formula & space group & system & functional & surface energy [J/m²] \\
\hline
Hf2MoSi2 & P4/mbm & (201) surface & r2SCAN & 2.26 \\